Simulation summary

Task: estimate the r²SCAN+rVV10 result for Ti:HfO2 in the antipolar Pbca phase, 6.25 cation% Ti (epitaxial constraint: polar phase (111), biaxial strain -2%, orientation of lowest energy for this phase, 1 SQS, Hf30Ti2O64).
Answer: effective coordination number (ECN) of Ti 6.4, mean Ti bond length 2.029 Å, effective coordination number (ECN) of Hf 6.8, mean Hf bond length 2.118 Å, effective coordination number (ECN) of O 3.4 and mean O bond length 2.109 Å